{"compound": "a 2-atom Nb cluster on monolayer WSe2", "system": "lowest form found, unreacted with the surface", "method": "rev-vdW-DF2", "remark": "the same calculation in r2SCAN+rVV10 missed its lab check; the intact adatom is only metastable", "cluster binding energy per atom vs. separated adatoms on the surface (positive = bound) [eV]": 1.37, "detachment energy of one atom to an isolated adatom [eV]": 2.75}
{"compound": "Fe_2 on clean RuAl(110)", "system": "lowest-energy geometry found, no chemical reaction with the support", "method": "DFT (PBEsol)", "remark": "the same calculation in r2SCAN+rVV10 missed its lab check; its magnetic state differs between methods", "cluster binding energy per atom vs. separated adatoms on the surface (positive = bound) [eV]": 0.03, "detachment energy of one atom to an isolated adatom [eV]": 0.05, "per-atom energy with the bulk metal as zero [eV]": 0.89, "cohesive energy per atom of the adsorbed cluster, including its bonding to the surface, vs. free atoms (positive = bound) [eV]": 4.77}
{"compound": "3-atom Zn cluster on bare NiSi(010) (Pnma setting, b the shortest axis)", "system": "minimum-energy geometry found, adsorbate–surface reaction allowed", "method": "RPBE", "remark": "the same calculation in r2SCAN+rVV10 missed its lab check; may include a change of the surface itself; it reacts with the surface, and a lower structure may well be missing; the thin slab distorts; the surface is metastable, as it has a lower form", "cluster binding energy per atom vs. separated adatoms on the surface (positive = bound) [eV]": -0.06, "per-atom energy with the bulk metal as zero [eV]": -0.37, "cohesive energy per atom of the adsorbed cluster, including its bonding to the surface, vs. free atoms (positive = bound) [eV]": 1.11}
{"compound": "adsorbed bismuth cluster of 4 atoms on the clean W-terminated WC(0001) surface", "system": "lowest-energy geometry found, no chemical reaction with the support", "method": "RPBE", "remark": "the same calculation in r2SCAN+rVV10 missed its lab check; a larger cell may hold a lower, longer shape", "cluster binding energy per atom vs. separated adatoms on the surface (positive = bound) [eV]": 0.05, "detachment energy of one atom to an isolated adatom [eV]": 0.02, "cohesive energy per atom of the adsorbed cluster, including its bonding to the surface, vs. free atoms (positive = bound) [eV]": 3.54, "energy cost of dividing into two surface-bound clusters with 2 and 2 atoms [eV]": 0.36}
{"compound": "a 6-atom Nb cluster on TiN(111), with a full layer of O in the places of the next N", "system": "lowest form found, unreacted with the surface", "method": "r2SCAN+rVV10", "remark": "this method missed its lab check; a larger cell may hold a lower, longer shape; an idealized termination", "cluster binding energy per atom vs. separated adatoms on the surface (positive = bound) [eV]": 0.05, "detachment energy of one atom to an isolated adatom [eV]": 0.74, "per-atom energy with the bulk metal as zero [eV]": 1.76, "cohesive energy per atom of the adsorbed cluster, including its bonding to the surface, vs. free atoms (positive = bound) [eV]": 5.00}
{"compound": "cluster of 3 Nb atoms on α-cristobalite SiO2(101) terminated by 2.4 OSi(CH3)3 and 2.4 OH groups per square nanometer", "system": "lowest-energy geometry found, no chemical reaction with the support", "method": "rev-vdW-DF2", "remark": "the same calculation in r2SCAN+rVV10 missed its lab check; an atom lies within the surface; may include a change of the surface itself; rests on an intact structure that is metastable against reacting with the surface", "cluster binding energy per atom vs. separated adatoms on the surface (positive = bound) [eV]": 2.74, "detachment energy of one atom to an isolated adatom [eV]": 3.89}
{"compound": "Re_5 cluster supported on a MoS2 monolayer", "system": "lowest-energy geometry found, no chemical reaction with the support", "method": "DFT (PBEsol)", "remark": "the same calculation in r2SCAN+rVV10 missed its lab check; the intact adatom is only metastable; the program warned about an electronic state", "cluster binding energy per atom vs. separated adatoms on the surface (positive = bound) [eV]": 3.02}
{"compound": "a 2-atom Fe cluster on Si(111), with one H on each top Si atom", "system": "lowest form found, including any reaction with the surface", "method": "DFT (PBEsol)", "remark": "the same calculation in r2SCAN+rVV10 missed its lab check; an atom lies within the surface; the lowest form lies wholly beneath the top layer; it reacts with the surface, and a lower structure may well be missing", "cluster binding energy per atom vs. separated adatoms on the surface (positive = bound) [eV]": 0.09, "per-atom energy with the bulk metal as zero [eV]": 1.21, "cohesive energy per atom of the adsorbed cluster, including its bonding to the surface, vs. free atoms (positive = bound) [eV]": 4.44}
{"compound": "4-atom Sn cluster on clean TiSi2(001) in the C54 structure", "system": "lowest-energy geometry found, no chemical reaction with the support", "method": "RPBE", "remark": "the same calculation in r2SCAN+rVV10 missed its lab check; the thin slab distorts; the surface is metastable, as it has a lower form", "cluster binding energy per atom vs. separated adatoms on the surface (positive = bound) [eV]": -0.10, "cohesive energy per atom of the adsorbed cluster, including its bonding to the surface, vs. free atoms (positive = bound) [eV]": 3.22, "energy cost of dividing into two surface-bound clusters with 2 and 2 atoms [eV]": -0.26}
{"compound": "Mn_6 cluster supported on a MoSe2 monolayer", "system": "lowest-energy geometry found, no chemical reaction with the support", "method": "DFT (PBEsol)", "remark": "the same calculation in r2SCAN+rVV10 missed its lab check; its magnetic state differs between methods", "cluster binding energy per atom vs. separated adatoms on the surface (positive = bound) [eV]": 1.24, "cohesive energy per atom of the adsorbed cluster, including its bonding to the surface, vs. free atoms (positive = bound) [eV]": 2.34}
{"compound": "supported Re_2 cluster on NH2- and NH-covered β-Si3N4(10-10) (4.5 and 4.5 per nm², respectively)", "system": "lowest-energy geometry found, no chemical reaction with the support", "method": "DFT (PBEsol)", "remark": "the same calculation in r2SCAN+rVV10 missed its lab check; may include a change of the surface itself; the flat form isn't level", "cluster binding energy per atom vs. separated adatoms on the surface (positive = bound) [eV]": 2.87, "detachment energy of one atom to an isolated adatom [eV]": 5.75, "per-atom energy with the bulk metal as zero [eV]": 5.24, "cohesive energy per atom of the adsorbed cluster, including its bonding to the surface, vs. free atoms (positive = bound) [eV]": 3.55}
{"compound": "W_5 on clean rutile TiO2(110)", "system": "lowest-energy geometry found, no chemical reaction with the support", "method": "r2SCAN+rVV10", "remark": "this method missed its lab check; rests on an intact structure that is metastable against reacting with the surface; the program warned about an electronic state; depends on the slab's thickness", "cluster binding energy per atom vs. separated adatoms on the surface (positive = bound) [eV]": 1.91, "detachment energy of one atom to an isolated adatom [eV]": 3.11, "energy cost of dividing into two surface-bound clusters with 3 and 2 atoms [eV]": 4.39}
{"compound": "Sb_4 on clean ZrN(100)", "system": "lowest-energy geometry found, no chemical reaction with the support", "method": "DFT (PBEsol)", "remark": "the same calculation in r2SCAN+rVV10 missed its lab check", "cluster binding energy per atom vs. separated adatoms on the surface (positive = bound) [eV]": -0.08, "cohesive energy per atom of the adsorbed cluster, including its bonding to the surface, vs. free atoms (positive = bound) [eV]": 3.43, "energy cost of dividing into two surface-bound clusters with 2 and 2 atoms [eV]": 1.11}
{"compound": "a 2-atom Sn cluster on θ-TaN(0001), with a full layer of NH in the places of the next N", "system": "lowest form found, unreacted with the surface", "method": "RPBE", "remark": "the same calculation in r2SCAN+rVV10 missed its lab check; an idealized termination", "cluster binding energy per atom vs. separated adatoms on the surface (positive = bound) [eV]": -0.42, "detachment energy of one atom to an isolated adatom [eV]": -0.84, "cohesive energy per atom of the adsorbed cluster, including its bonding to the surface, vs. free atoms (positive = bound) [eV]": 1.40}
{"compound": "5-atom Co nanocluster on the clean (10-10) face of wurtzite-type ZnO", "system": "lowest-energy geometry found, no chemical reaction with the support", "method": "r2SCAN+rVV10", "remark": "this method missed its lab check; rests on an intact structure that is metastable against reacting with the surface", "cluster binding energy per atom vs. separated adatoms on the surface (positive = bound) [eV]": 0.79, "detachment energy of one atom to an isolated adatom [eV]": 1.16, "cohesive energy per atom of the adsorbed cluster, including its bonding to the surface, vs. free atoms (positive = bound) [eV]": 3.27, "energy cost of dividing into two surface-bound clusters with 3 and 2 atoms [eV]": 1.32}
{"compound": "Bi_4 on clean GaN(10-10)", "system": "lowest-energy geometry found, no chemical reaction with the support", "method": "DFT (PBEsol)", "remark": "the same calculation in r2SCAN+rVV10 missed its lab check", "cluster binding energy per atom vs. separated adatoms on the surface (positive = bound) [eV]": 1.00, "detachment energy of one atom to an isolated adatom [eV]": 1.81, "cohesive energy per atom of the adsorbed cluster, including its bonding to the surface, vs. free atoms (positive = bound) [eV]": 3.21, "energy cost of dividing into two surface-bound clusters with 2 and 2 atoms [eV]": 0.81}
{"compound": "Mo_2 cluster supported on a MoTe2 monolayer", "system": "lowest-energy geometry found, no chemical reaction with the support", "method": "HSE06+D3(BJ)//r2SCAN+rVV10", "remark": "the same calculation in r2SCAN+rVV10 missed its lab check; an atom lies within the surface; the cluster lies on the sheet's other side; rests on an intact structure that is metastable against reacting with the surface", "cluster binding energy per atom vs. separated adatoms on the surface (positive = bound) [eV]": -1.25, "detachment energy of one atom to an isolated adatom [eV]": -2.50}
{"compound": "a 4-atom Mn cluster on Rh(111)", "system": "lowest form found, unreacted with the surface", "method": "RPBE", "remark": "the same calculation in r2SCAN+rVV10 missed its lab check", "cluster binding energy per atom vs. separated adatoms on the surface (positive = bound) [eV]": 0.16, "detachment energy of one atom to an isolated adatom [eV]": 0.21, "cohesive energy per atom of the adsorbed cluster, including its bonding to the surface, vs. free atoms (positive = bound) [eV]": 3.21, "energy cost of dividing into two surface-bound clusters with 2 and 2 atoms [eV]": 0.39}
{"compound": "In_3 cluster on H-terminated 4H-SiC(0001) (one H per top-layer Si atom)", "system": "lowest-energy geometry found, no chemical reaction with the support", "method": "rev-vdW-DF2", "remark": "the same calculation in r2SCAN+rVV10 missed its lab check; a cluster changed between flat and heaped in this method", "cluster binding energy per atom vs. separated adatoms on the surface (positive = bound) [eV]": 0.70, "detachment energy of one atom to an isolated adatom [eV]": 1.09, "cohesive energy per atom of the adsorbed cluster, including its bonding to the surface, vs. free atoms (positive = bound) [eV]": 1.11}
{"compound": "Fe6/Ag(111)", "system": "lowest-energy geometry found, no chemical reaction with the support", "method": "RPBE", "remark": "the same calculation in r2SCAN+rVV10 missed its lab check", "cluster binding energy per atom vs. separated adatoms on the surface (positive = bound) [eV]": 1.10, "detachment energy of one atom to an isolated adatom [eV]": 1.20, "per-atom energy with the bulk metal as zero [eV]": 1.37, "cohesive energy per atom of the adsorbed cluster, including its bonding to the surface, vs. free atoms (positive = bound) [eV]": 2.90, "energy cost of dividing into two surface-bound clusters with 4 and 2 atoms [eV]": 2.06, "energy cost of dividing into two surface-bound clusters with 3 and 3 atoms [eV]": 1.93}
{"compound": "Nb5/Cu(100)", "system": "lowest-energy geometry found, no chemical reaction with the support", "method": "RPBE", "remark": "the same calculation in r2SCAN+rVV10 missed its lab check", "cluster binding energy per atom vs. separated adatoms on the surface (positive = bound) [eV]": 1.80, "detachment energy of one atom to an isolated adatom [eV]": 1.59, "per-atom energy with the bulk metal as zero [eV]": 1.36, "cohesive energy per atom of the adsorbed cluster, including its bonding to the surface, vs. free atoms (positive = bound) [eV]": 5.03, "energy cost of dividing into two surface-bound clusters with 3 and 2 atoms [eV]": 1.84}
{"compound": "a 6-atom Ag cluster on monolayer 1T-SnS2", "system": "lowest form found, unreacted with the surface", "method": "HSE06+D3(BJ)//r2SCAN+rVV10", "remark": "the same calculation in r2SCAN+rVV10 missed its lab check; the program warned about an electronic state", "cluster binding energy per atom vs. separated adatoms on the surface (positive = bound) [eV]": 0.36, "cohesive energy per atom of the adsorbed cluster, including its bonding to the surface, vs. free atoms (positive = bound) [eV]": 1.93, "energy cost of dividing into two surface-bound clusters with 4 and 2 atoms [eV]": 1.24}
{"compound": "Nb_6 on ML 1T-PtSe2", "system": "lowest-energy geometry found, no chemical reaction with the support", "method": "r2SCAN+rVV10", "remark": "this method missed its lab check; an atom lies within the surface; includes the cost of undoing the adatoms' reaction with the surface; a much lower form may have been missed; a larger cell may hold a lower, longer shape; includes a reaction with the surface; rests on an intact structure that is metastable against reacting with the surface; the flat form isn't level", "cluster binding energy per atom vs. separated adatoms on the surface (positive = bound) [eV]": -1.24}
{"compound": "Pd3/Ti(0001)", "system": "lowest-energy geometry found, no chemical reaction with the support", "method": "DFT (PBEsol)", "remark": "the same calculation in r2SCAN+rVV10 missed its lab check; the program warned about an electronic state; the slab's magnetism may be an artefact", "cluster binding energy per atom vs. separated adatoms on the surface (positive = bound) [eV]": 0.03, "detachment energy of one atom to an isolated adatom [eV]": 0.08, "per-atom energy with the bulk metal as zero [eV]": -1.02, "cohesive energy per atom of the adsorbed cluster, including its bonding to the surface, vs. free atoms (positive = bound) [eV]": 5.47}
{"compound": "Mo3 cluster adsorbed on the clean (001) surface of monoclinic WO3", "system": "lowest-energy geometry found, no chemical reaction with the support", "method": "r2SCAN+rVV10", "remark": "this method missed its lab check; an atom lies within the surface; may include a change of the surface itself; rests on an intact structure that is metastable against reacting with the surface", "cluster binding energy per atom vs. separated adatoms on the surface (positive = bound) [eV]": -0.33}
{"compound": "Ta_6 on clean TaC(100)", "system": "lowest-energy geometry found, no chemical reaction with the support", "method": "RPBE", "remark": "the same calculation in r2SCAN+rVV10 missed its lab check; the intact adatom is only metastable; a larger cell may hold a lower, longer shape", "cluster binding energy per atom vs. separated adatoms on the surface (positive = bound) [eV]": 1.80, "detachment energy of one atom to an isolated adatom [eV]": 2.56}
{"compound": "Mn_6 on Ru(0001) with every fcc hollow filled by H", "system": "lowest-energy geometry found, no chemical reaction with the support", "method": "DFT (PBEsol)", "remark": "the same calculation in r2SCAN+rVV10 missed its lab check; a larger cell may hold a lower, longer shape; rests on an intact structure that is metastable against reacting with the surface", "cluster binding energy per atom vs. separated adatoms on the surface (positive = bound) [eV]": 0.51, "detachment energy of one atom to an isolated adatom [eV]": 0.58, "cohesive energy per atom of the adsorbed cluster, including its bonding to the surface, vs. free atoms (positive = bound) [eV]": 3.54, "energy cost of dividing into two surface-bound clusters with 4 and 2 atoms [eV]": 0.91, "energy cost of dividing into two surface-bound clusters with 3 and 3 atoms [eV]": 0.69}
{"compound": "a 2-atom Nb cluster on bare AlN(10-10)", "system": "lowest form found, unreacted with the surface", "method": "r2SCAN+rVV10", "remark": "this method missed its lab check", "cluster binding energy per atom vs. separated adatoms on the surface (positive = bound) [eV]": 0.61, "detachment energy of one atom to an isolated adatom [eV]": 1.21, "per-atom energy with the bulk metal as zero [eV]": 2.42, "cohesive energy per atom of the adsorbed cluster, including its bonding to the surface, vs. free atoms (positive = bound) [eV]": 4.34}
{"compound": "3-atom niobium nucleus on the graphene surface", "system": "lowest-energy geometry found, no chemical reaction with the support", "method": "rev-vdW-DF2", "remark": "the same calculation in r2SCAN+rVV10 missed its lab check", "cluster binding energy per atom vs. separated adatoms on the surface (positive = bound) [eV]": 2.54, "detachment energy of one atom to an isolated adatom [eV]": 4.44, "per-atom energy with the bulk metal as zero [eV]": 3.13}